1. single Co adatom on the Ta_0.75Si_0.25 top layer of Ta(110): r²SCAN+rVV10 (remark: the adatom is metastable, as it's lower once it enters or rearranges the surface; probably depends on the cell's size; the added element's arrangement is assumed) distance to the closest Si atom at the energetically most favorable site 2.26 Å, height above the topmost atom of the clean surface at the most stable adsorption site 1.19 Å, Bader charge at the most stable site -0.71 e, Hirshfeld spin moment (absolute value) of the adsorbed atom at its global-minimum adsorption site 1.51 μ_B